First-principles data

At the PET-OMAD-S (machine-learned potential) level, CaZnAgSi₂ (space group No. 119) shows a lowest zone-center optical phonon frequency (negative if imaginary) of 85.40 cm^-1.
According to PET-OMat-S (machine-learned potential), SrNiSi (space group No. 129) has a lowest zone-center optical phonon frequency (negative if imaginary) of 96.37 cm^-1.
According to DFT (r2SCAN), AgNaSn₂Br₆ (space group No. 146) has a lowest zone-center optical phonon frequency (negative if imaginary) of 29.57 cm^-1.
According to DFT (PBEsol), 2-MnP₄ (-2% isotropic strain within the (010) plane) has a lowest zone-center optical phonon frequency (negative if imaginary) of 159.3 cm^-1.
According to DFT (r2SCAN), Ti3GeO8 (space group Pmmm) (remark: doubtful: two programs disagree under PBEsol) has a lowest zone-center optical phonon frequency (negative if imaginary) of -60.64 cm^-1.
According to DFT (PBEsol), NaBeP (space group No. 194) has a lowest zone-center optical phonon frequency (negative if imaginary) of 102.4 cm^-1, a directionally averaged lattice thermal conductivity κL at room temperature of 14.34 W/(m·K), a 300 K lattice thermal conductivity (LTC) transverse to the c axis of 19.06 W/(m·K), a c-axis κ_lat at room temperature of 4.879 W/(m·K) and a direction-averaged lattice contribution to the thermal conductivity at room temperature with every element isotopically pure of 14.34 W/(m·K).
At the DFT (r2SCAN) level, BaSe₂S (space group No. 113) (under uniaxial strain of -1% in the [100] direction) shows a lowest zone-center optical phonon frequency (negative if imaginary) of 63.63 cm^-1.
According to DFT (PBEsol), Ca2C3 (space group Pnnm) has a lowest zone-center optical phonon frequency (negative if imaginary) of 52.80 cm^-1, a one-third of the trace of the high-frequency dielectric tensor of 6.185 and a directionally averaged long-wavelength refractive index of 2.487.
According to DFT (r2SCAN), Mo₂GaC MAX phase (space group No. 194) (under uniaxial strain of -1% in the [1-100] direction) has a lowest zone-center optical phonon frequency (negative if imaginary) of 79.95 cm^-1.
According to PET-OMat-S (machine-learned potential), Ga3AlAs2Bi2 (space group P3m1) (remark: metallic, and in good metals electrons carry most of the heat; the lattice part leaves out scattering by electrons, so may be too high) has a lowest zone-center optical phonon frequency (negative if imaginary) of 24.19 cm^-1, a directionally averaged lattice thermal conductivity κL at room temperature of 2.825 W/(m·K), a 300 K lattice thermal conductivity (LTC) transverse to the c axis of 3.567 W/(m·K), a c-axis κ_lat at room temperature of 1.340 W/(m·K) and a direction-averaged lattice contribution to the thermal conductivity at room temperature with every element isotopically pure of 2.834 W/(m·K).
According to DFT (PBEsol), BaCu₂As₂ (space group No. 123) has a lowest zone-center optical phonon frequency (negative if imaginary) of 84.64 cm^-1, a phonon-limited in-plane resistivity ρab at room temperature of 26.85 micro-ohm cm, a phonon-limited resistivity along the c axis at room temperature of 30.31 micro-ohm cm, a λe-ph of 0.535 and an electronic mean free path at room temperature of 6.210 nm.
According to DFT (PBEsol), Sr₂Cu₂GeSi (space group No. 99) has a lowest zone-center optical phonon frequency (negative if imaginary) of 64.87 cm^-1, a phonon-limited in-plane resistivity ρab at room temperature of 21.01 micro-ohm cm, a phonon-limited resistivity along the c axis at room temperature of 141.3 micro-ohm cm, a λe-ph of 0.395 and an electronic mean free path at room temperature of 6.366 nm.
At the DFT (r2SCAN) level, LaCoNiP₂ (space group No. 119) (+2% isotropic strain within the (001) plane) shows a lowest zone-center optical phonon frequency (negative if imaginary) of 114.8 cm^-1.
At the DFT (PBEsol) level, Sr₄PBiO (space group No. 107) shows a lowest zone-center optical phonon frequency (negative if imaginary) of 55.68 cm^-1.
At the DFT (PBEsol) level, AgAuSn8 (space group C222) (+2% biaxial strain in the (100) plane) shows a lowest zone-center optical phonon frequency (negative if imaginary) of 26.68 cm^-1.
At the HSEsol level, TiTe₂ (space group No. 227) shows a lowest zone-center optical phonon frequency (negative if imaginary) of 75.37 cm^-1.